Calculated properties

LC-ωPBE-D3(BJ)/SMD//B3LYP-D4 with no outer waters gives the aqueous conversion of [Ti(H2PO4)2(OH)3(H2O)]⁻ (octahedral, singlet, ligand bound by 2 phosphoryl O, protonated at phosphoryl O ×4) to [Ti(HPO4)2(OH)(H2O)2]⁻ (octahedral, singlet, ligand bound by 3 phosphoryl O, protonated at phosphoryl O ×2) (balanced by liquid water; ligand, in any protonation state: phosphate) (remark: not checked against measurements) a standard-state Gibbs free energy change (25 °C) of 1.1 kJ/mol. ωB97M-V/SMD//B3LYP-D4 with no outer waters predicts that the aqueous conversion of [Cd(C6H6O7)(H2O)3] (distorted octahedral, singlet, ligand bound by 1 alcohol OH and 2 carboxyl O, protonated at carboxyl O and coordinated alcohol O) to [Cd(C6H6O7)(H2O)4] (octahedral, singlet, ligand bound by 2 carboxyl O, protonated at alcohol O and carboxyl O) (balanced by liquid water; ligand, in any protonation state: citrate) (remark: not checked against measurements) has a standard-state Gibbs free energy change (25 °C) of 17.8 kJ/mol. PBE0-D3(BJ)/SMD//B3LYP-D4 with no outer waters predicts that the aqueous conversion of [ZnI2(H2O)2] (tetrahedral, singlet) to [ZnI2(H2O)4] (octahedral, singlet) (balanced by liquid water) (remark: not checked against measurements) has a standard-state Gibbs free energy change (25 °C) of 39.1 kJ/mol. r2SCAN-D4/SMD//B3LYP-D4 with no outer waters gives the aqueous conversion of [La(C2O4)2(H2O)4]⁻ (dodecahedral, singlet, ligand bound by 4 carboxyl O) to [La(C2O4)2(H2O)5]⁻ (square antiprismatic, singlet, ligand bound by 3 carboxyl O) (balanced by liquid water; ligand, in any protonation state: oxalate) (remark: not checked against measurements) a standard-state Gibbs free energy change (25 °C) of 10.9 kJ/mol. r2SCAN-D4/SMD//B3LYP-D4 with no outer waters predicts that the aqueous conversion of [Sc(C4H5O6)(H2O)6]²⁺ (dodecahedral, singlet, ligand bound by 1 alcohol OH and 1 carboxyl O, protonated at alcohol O, carboxyl O and coordinated alcohol O) to [Sc(C4H5O6)(H2O)7]²⁺ (square antiprismatic, singlet, ligand bound by 1 carboxyl O, protonated at alcohol O ×2 and carboxyl O) (balanced by liquid water; ligand, in any protonation state: L-tartrate) (remark: not checked against measurements) has a standard-state Gibbs free energy change (25 °C) of 3.6 kJ/mol. ωB97M-V/SMD//B3LYP-D4 with no outer waters predicts that the aqueous conversion of [Fe(C2H8N2)2(H2O)2]²⁺ (octahedral, quintet, ligand bound by 4 amine N) to [Fe(C2H8N2)2(H2O)2]²⁺ (octahedral, singlet, ligand bound by 4 amine N) (ligand, in any protonation state: ethylenediamine) (remark: not checked against measurements) has a standard-state Gibbs free energy change (25 °C) of 48.0 kJ/mol. LC-ωPBE-D3(BJ)/SMD//B3LYP-D4 with no outer waters gives the aqueous conversion of [Cd(C2H8N2)2(H2O)2]²⁺ (distorted octahedral, singlet, ligand bound by 4 amine N) to [Cd(C2H8N2)2]²⁺ (tetrahedral, singlet, ligand bound by 4 amine N) (balanced by liquid water; ligand, in any protonation state: ethylenediamine) (remark: not checked against measurements) a standard-state Gibbs free energy change (25 °C) of -6.1 kJ/mol. ωB97M-V/SMD//B3LYP-D4 with 12 explicit outer waters and a learned potential's vibrations predicts that the aqueous conversion of [Pt(CH2N5)(OH)(H2O)2] (square planar, singlet, ligand bound by 1 ring N) to [Pt(CH3N5)(OH)2(H2O)] (square planar, singlet, ligand bound by 1 ring N, protonated at ring N) (balanced by liquid water; ligand, in any protonation state: 5-aminotetrazolate) (remark: not checked against measurements; unsure by about 10 kJ/mol) has a standard-state Gibbs free energy change (25 °C) of 8.0 kJ/mol. LC-ωPBE-D3(BJ)/SMD//B3LYP-D4 with no outer waters predicts that the aqueous conversion of [Ru(H2PO4)2(OH)(H2O)3] (octahedral, doublet, ligand bound by 2 phosphoryl O, protonated at phosphoryl O ×4) to [Ru(HPO4)(H2PO4)(H2O)3] (octahedral, doublet, ligand bound by 3 phosphoryl O, protonated at phosphoryl O ×3) (balanced by liquid water; ligand, in any protonation state: phosphate) (remark: not checked against measurements) has a standard-state Gibbs free energy change (25 °C) of 13.7 kJ/mol. PBE0-D3(BJ)/SMD//B3LYP-D4 with no outer waters predicts that the aqueous conversion of [Y(C6H5O2)(H2O)6]²⁺ (dodecahedral, singlet, ligand bound by 1 phenolic O and 1 phenolic OH, protonated at coordinated phenolic O) to [Y(C6H5O2)(H2O)7]²⁺ (square antiprismatic, singlet, ligand bound by 1 phenolic O, protonated at phenolic O) (balanced by liquid water; ligand, in any protonation state: catecholate) (remark: not checked against measurements) has a standard-state Gibbs free energy change (25 °C) of 10.7 kJ/mol. LC-ωPBE-D3(BJ)/SMD//B3LYP-D4 with no outer waters gives the aqueous conversion of [Te(H2PO4)(OH)3] (seesaw, singlet, ligand bound by 1 phosphoryl O, protonated at phosphoryl O ×2) to [Te(H2PO4)(OH)3(H2O)] (square pyramidal, singlet, ligand bound by 1 phosphoryl O, protonated at phosphoryl O ×2) (balanced by liquid water; ligand, in any protonation state: phosphate) (remark: not checked against measurements) a standard-state Gibbs free energy change (25 °C) of 12.1 kJ/mol. ωB97M-V/SMD//B3LYP-D4 with no outer waters predicts that the aqueous conversion of [Ga(C5H7NO4)(H2O)3]⁺ (octahedral, singlet, ligand bound by 1 amine N and 2 carboxyl O) to [Ga(C5H8NO4)(OH)(H2O)3]⁺ (octahedral, singlet, ligand bound by 1 amine N and 1 carboxyl O, protonated at carboxyl O) (balanced by liquid water; ligand, in any protonation state: L-glutamate) (remark: not checked against measurements) has a standard-state Gibbs free energy change (25 °C) of 6.7 kJ/mol. PBE0-D3(BJ)/SMD//B3LYP-D4 with no outer waters predicts that the aqueous conversion of [Cr(C3H3O4)(H2O)4]²⁺ (octahedral, quartet, ligand bound by 2 carboxyl O, protonated at carboxyl O) to [Cr(C3H3O4)(H2O)5]²⁺ (octahedral, quartet, ligand bound by 1 carboxyl O, protonated at carboxyl O) (balanced by liquid water; ligand, in any protonation state: malonate) (remark: not checked against measurements) has a standard-state Gibbs free energy change (25 °C) of -3.6 kJ/mol. ωB97M-V/SMD//B3LYP-D4 with 12 explicit outer waters and a learned potential's vibrations predicts that the aqueous conversion of [Sn(NH2OH)(OH)(H2O)2]⁺ (seesaw, singlet, ligand bound by 1 O on N, protonated at amine N) to [Sn(NH2OH)(OH)(H2O)3]⁺ (square pyramidal, singlet, ligand bound by 1 O on N, protonated at amine N) (balanced by liquid water; ligand, in any protonation state: hydroxylamine) (remark: not checked against measurements; unsure by about 10 kJ/mol) has a standard-state Gibbs free energy change (25 °C) of 3.0 kJ/mol. LC-ωPBE-D3(BJ)/SMD//B3LYP-D4 with no outer waters predicts that the aqueous conversion of [WO2(H2SiO4)(H3SiO4)(OH)(H2O)]²⁻ (distorted octahedral, singlet, ligand bound by 2 O, protonated at O ×5) to [WO2(H2SiO4)(H3SiO4)(OH)]²⁻ (octahedral, singlet, ligand bound by 3 O, protonated at O ×5) (balanced by liquid water; ligand, in any protonation state: silicate) (remark: not checked against measurements) has a standard-state Gibbs free energy change (25 °C) of -5.2 kJ/mol. PBE0-D3(BJ)/SMD//B3LYP-D4 with no outer waters gives the aqueous conversion of [Ge(C6H5O7)]⁻ (distorted trigonal pyramidal, singlet, ligand bound by 1 alcohol O and 2 carboxyl O, protonated at carboxyl O) to [Ge(C6H6O7)(OH)]⁻ (trigonal pyramidal, singlet, ligand bound by 1 alcohol O and 1 carboxyl O, protonated at carboxyl O ×2) (balanced by liquid water; ligand, in any protonation state: citrate) (remark: not checked against measurements) a standard-state Gibbs free energy change (25 °C) of 20.6 kJ/mol. PBE0-D3(BJ)/SMD//B3LYP-D4 with no outer waters gives the aqueous conversion of [WO2(C3H3O4)2(OH)]⁻ (distorted octahedral, singlet, ligand bound by 3 carboxyl O, protonated at carboxyl O ×2) to [WO2(C3H2O4)(C3H3O4)]⁻ (octahedral, singlet, ligand bound by 4 carboxyl O, protonated at carboxyl O) (balanced by liquid water; ligand, in any protonation state: malonate) (remark: not checked against measurements) a standard-state Gibbs free energy change (25 °C) of -0.4 kJ/mol. ωB97M-V/SMD//B3LYP-D4 with 12 explicit outer waters and a learned potential's vibrations gives the aqueous conversion of [Sr(C4H4O6)(H2O)6] (square antiprismatic, singlet, ligand bound by 2 carboxyl O, protonated at alcohol O ×2) to [Sr(C4H4O6)(H2O)6] (dodecahedral, singlet, ligand bound by 2 carboxyl O, protonated at alcohol O ×2) (ligand, in any protonation state: L-tartrate) (remark: not checked against measurements; unsure by about 10 kJ/mol) a standard-state Gibbs free energy change (25 °C) of 8.0 kJ/mol. r2SCAN-D4/SMD//B3LYP-D4 with no outer waters gives the aqueous conversion of [Si(C3H2O4)2(OH)2]²⁻ (octahedral, singlet, ligand bound by 4 carboxyl O) to [Si(C3H2O4)2(OH)2]²⁻ (trigonal bipyramidal, singlet, ligand bound by 3 carboxyl O) (ligand, in any protonation state: malonate) (remark: not checked against measurements) a standard-state Gibbs free energy change (25 °C) of 4.6 kJ/mol. ωB97M-V/SMD//B3LYP-D4 with 12 explicit outer waters and a learned potential's vibrations predicts that the aqueous conversion of [Bi(C2HO4)(H2O)6]²⁺ (dodecahedral, singlet, ligand bound by 2 carboxyl O, protonated at carboxyl O) to [Bi(C2HO4)(H2O)7]²⁺ (dodecahedral, singlet, ligand bound by 1 carboxyl O, protonated at carboxyl O) (balanced by liquid water; ligand, in any protonation state: oxalate) (remark: not checked against measurements; unsure by about 10 kJ/mol) has a standard-state Gibbs free energy change (25 °C) of 22.0 kJ/mol. LC-ωPBE-D3(BJ)/SMD//B3LYP-D4 with no outer waters predicts that the aqueous conversion of [Zn(C2H6O7P2)(H2O)4] (octahedral, singlet, ligand bound by 2 phosphoryl O, protonated at alcohol O and phosphoryl O ×2) to [Zn(C2H6O7P2)(H2O)4] (trigonal bipyramidal, singlet, ligand bound by 1 phosphoryl O, protonated at alcohol O and phosphoryl O ×2) (ligand, in any protonation state: 1-hydroxyethane-1,1-diphosphonate) (remark: not checked against measurements) has a standard-state Gibbs free energy change (25 °C) of 15.5 kJ/mol. r2SCAN-D4/SMD//B3LYP-D4 with no outer waters gives the aqueous conversion of [Ta(C2O4)2(OH)2(H2O)]⁻ (pentagonal bipyramidal, singlet, ligand bound by 4 carboxyl O) to [Ta(C2O4)2(OH)2]⁻ (octahedral, singlet, ligand bound by 4 carboxyl O) (balanced by liquid water; ligand, in any protonation state: oxalate) (remark: not checked against measurements) a standard-state Gibbs free energy change (25 °C) of -11.2 kJ/mol. LC-ωPBE-D3(BJ)/SMD//B3LYP-D4 with no outer waters gives the aqueous conversion of [Mn(C2H3O2)(OH)(H2O)4] (distorted octahedral, sextet, ligand bound by 1 carboxyl O) to [Mn(C2H3O2)(OH)(H2O)3] (octahedral, sextet, ligand bound by 2 carboxyl O) (balanced by liquid water; ligand, in any protonation state: acetate) (remark: not checked against measurements) a standard-state Gibbs free energy change (25 °C) of -18.1 kJ/mol. PBE0-D3(BJ)/SMD//B3LYP-D4 with no outer waters gives the aqueous conversion of [Au(C2H7NO)2(H2O)]³⁺ (square planar, singlet, ligand bound by 1 alcohol OH and 2 amine N, protonated at alcohol O and coordinated alcohol O) to [Au(C2H7NO)2(H2O)2]³⁺ (square planar, singlet, ligand bound by 2 amine N, protonated at alcohol O ×2) (balanced by liquid water; ligand, in any protonation state: ethanolamine) (remark: not checked against measurements) a standard-state Gibbs free energy change (25 °C) of 0.1 kJ/mol. ωB97M-V/SMD//B3LYP-D4 with 12 explicit outer waters and a learned potential's vibrations predicts that the aqueous conversion of [Ce(C2H3O2)3(H2O)4] (tricapped trigonal prismatic, doublet, ligand bound by 5 carboxyl O) to [Ce(C2H3O2)3(H2O)5] (capped square antiprismatic, doublet, ligand bound by 4 carboxyl O) (balanced by liquid water; ligand, in any protonation state: acetate) (remark: not checked against measurements; unsure by about 10 kJ/mol) has a standard-state Gibbs free energy change (25 °C) of 12.0 kJ/mol. ωB97M-V/SMD//B3LYP-D4 with no outer waters predicts that the aqueous conversion of [CoBr(H2O)5]²⁺ (octahedral, singlet) to [CoBr(H2O)5]²⁺ (octahedral, quintet) (remark: not checked against measurements; a species may have a lower form) has a standard-state Gibbs free energy change (25 °C) of 31.5 kJ/mol. ωB97M-V/SMD//B3LYP-D4 with 12 explicit outer waters and a learned potential's vibrations gives the aqueous conversion of [WO2(C2H4O2)(OH)(H2O)]⁻ (octahedral, singlet, ligand bound by 2 alcohol O) to [WO2(C2H4O2)(OH)]⁻ (trigonal bipyramidal, singlet, ligand bound by 2 alcohol O) (balanced by liquid water; ligand, in any protonation state: ethylene glycol) (remark: not checked against measurements; unsure by about 10 kJ/mol) a standard-state Gibbs free energy change (25 °C) of 13.0 kJ/mol. ωB97M-V/SMD//B3LYP-D4 with no outer waters predicts that the aqueous conversion of [Ti(C2O4)2(H2O)3] (pentagonal bipyramidal, singlet, ligand bound by 4 carboxyl O) to [Ti(C2O4)2(H2O)2] (octahedral, singlet, ligand bound by 4 carboxyl O) (balanced by liquid water; ligand, in any protonation state: oxalate) (remark: not checked against measurements) has a standard-state Gibbs free energy change (25 °C) of -9.2 kJ/mol. PBE0-D3(BJ)/SMD//B3LYP-D4 with no outer waters gives the aqueous conversion of [V(C2H6O7P2)(H2O)4]⁺ (octahedral, triplet, ligand bound by 2 phosphoryl O, protonated at alcohol O and phosphoryl O ×2) to [V(C2H6O7P2)(H2O)5]⁺ (octahedral, triplet, ligand bound by 1 phosphoryl O, protonated at alcohol O and phosphoryl O ×2) (balanced by liquid water; ligand, in any protonation state: 1-hydroxyethane-1,1-diphosphonate) (remark: not checked against measurements) a standard-state Gibbs free energy change (25 °C) of 22.6 kJ/mol. LC-ωPBE-D3(BJ)/SMD//B3LYP-D4 with no outer waters gives the aqueous conversion of [Ce(C3H2O4)2(H2O)4] (square antiprismatic, singlet, ligand bound by 4 carboxyl O) to [Ce(C3H2O4)2(H2O)3] (capped trigonal prismatic, singlet, ligand bound by 4 carboxyl O) (balanced by liquid water; ligand, in any protonation state: malonate) (remark: not checked against measurements) a standard-state Gibbs free energy change (25 °C) of 0.2 kJ/mol. LC-ωPBE-D3(BJ)/SMD//B3LYP-D4 with no outer waters gives the aqueous conversion of [Ti(C2O4)2(OH)(H2O)]⁻ (distorted octahedral, singlet, ligand bound by 4 carboxyl O) to [Ti(C2HO4)(C2O4)(OH)2]⁻ (octahedral, singlet, ligand bound by 4 carboxyl O, protonated at carboxyl O) (balanced by liquid water; ligand, in any protonation state: oxalate) (remark: not checked against measurements) a standard-state Gibbs free energy change (25 °C) of 12.5 kJ/mol. ωB97M-V/SMD//B3LYP-D4 with no outer waters gives the aqueous conversion of [Cd(C2H5O7P2)(H2O)4]⁻ (octahedral, singlet, ligand bound by 2 phosphoryl O, protonated at alcohol O and phosphoryl O) to [Cd(C2H5O7P2)(H2O)5]⁻ (capped trigonal prismatic, singlet, ligand bound by 2 phosphoryl O, protonated at alcohol O and phosphoryl O) (balanced by liquid water; ligand, in any protonation state: 1-hydroxyethane-1,1-diphosphonate) (remark: not checked against measurements) a standard-state Gibbs free energy change (25 °C) of 12.4 kJ/mol.